- the gas-phase protolysis Pt(CH3)3Cp + HBr → Pt(CH3)3Br + CpH: PBE0-D3(BJ)//ωB97X-D3(BJ) (remark: the same calculation in ωB97M-V missed its lab check on transition metals' reaction enthalpies) ΔH_r(T = 298 K) 18.9 kJ/mol
- reaction of SiCl(CH₃)₃ with PH₃ to form CH₃SiCl(CH₃)PH₂ and CH₄ in the gas phase: PBE0-D3(BJ)//ωB97X-D3(BJ) ΔH_r(T = 298 K) -21.4 kJ/mol
- gas-phase ligand exchange between RuOF₄ and AlH(CH₃)₂ to form RuH(O)F₃ and Al(CH₃)₂F: PW6B95-D3(BJ)//ωB97X-D3(BJ) (remark: not checked against measurements; a species has a lower, rearranged form) ΔH_r(T = 298 K) -231.0 kJ/mol
- the gas-phase reaction CHCCHCCO → CHCCHC + CO: RPBE//PBE0-D3(BJ) (remark: not checked against measurements; a species has a lower, rearranged form) ΔH_r(T = 298 K) 397.7 kJ/mol